crystal & symmetry & theory & result \\
\hline
orthorhombic AlGa2V3 & Cmmm & r2SCAN & minimum V–V interatomic distance 2.71 Å; nearest-neighbour bond length d(Ga–Al) 2.72 Å; nearest-neighbour bond length d(V–Al) 2.73 Å \\
triclinic Yb2(C2O4)(HPO3)2·4H2O & P-1 & r2SCAN & nearest-neighbour bond length d(H–O) 0.97 Å; nearest-neighbour bond length d(C–O) 1.25 Å; nearest-neighbour bond length d(H–P) 1.39 Å; nearest-neighbour bond length d(P–O) 1.52 Å; nearest-neighbour bond length d(Yb–O) 2.25 Å \\
monoclinic NbTi2ScN4 & P2/m & r2SCAN & nearest-neighbour bond length d(Ti–N) 2.13 Å; nearest-neighbour bond length d(Nb–N) 2.20 Å; nearest-neighbour bond length d(Sc–N) 2.20 Å \\
tetragonal In6Pt4La & I-42m & r2SCAN & nearest-neighbour bond length d(Pt–In) 2.65 Å; nearest-neighbour bond length d(La–Pt) 3.25 Å \\
monoclinic PaCaK2S4 & P2/m & r²SCAN+rVV10 & nearest-neighbour bond length d(Pa–S) 2.71 Å; nearest-neighbour bond length d(Ca–S) 2.85 Å; nearest-neighbour bond length d(K–S) 3.13 Å \\
trigonal MnRbAsCl6 & P312 & r²SCAN+U+rVV10 & nearest-neighbour bond length d(As–Cl) 2.50 Å; nearest-neighbour bond length d(Mn–Cl) 2.53 Å; nearest-neighbour bond length d(Rb–Cl) 3.23 Å \\
tetragonal MoNa2RbO4 & I-42m & r²SCAN+U & nearest-neighbour bond length d(Mo–O) 1.85 Å; nearest-neighbour bond length d(Na–O) 2.32 Å; nearest-neighbour bond length d(Rb–O) 2.93 Å \\
hexagonal Ru19La5P12 & P-62m & r2SCAN & nearest-neighbour bond length d(Ru–P) 2.25 Å; nearest-neighbour bond length d(La–P) 3.03 Å; nearest-neighbour bond length d(La–Ru) 3.07 Å \\